Calculations on Ge2NiPd (P4mm) with HSE06 hybrid DFT yield a theoretical band gap of 0.00 eV.

With r2SCAN-L, we obtain for Pt2S2Se4V (P3m1) (ferromagnetically ordered) a theoretical band gap of 0.00 eV.

With r2SCAN meta-GGA, we obtain for Co6HfSi6TaTi (Fmm2) (pressurized to 5 GPa) a theoretical band gap of 0.00 eV.

Calculations on Al2As3Ga2N (P-4m2) (biaxial ε_∥ = +0.75%, (001) plane) with GAM yield a theoretical band gap of 0.63 eV.

Calculations on LaNbS4 (I41/a) (same cell size and shape as LaVS4) with PBEsol0 yield a theoretical band gap of 2.67 eV.

Calculations on NiAg2Mn2O6 (R3) (at 6 GPa) with HSE06 hybrid DFT yield a theoretical band gap of 2.95 eV.

In the lab, AlNi (CsCl structure, Pm-3m) shows a band gap of 0 eV (metallic, no gap). Calculations on AlNi (C2/m) with SG4 yield a theoretical band gap of 0.00 eV.

Calculations on CuNCO (Cmcm) (at 8 GPa) with HSE06+D3 yield a theoretical band gap of 2.53 eV.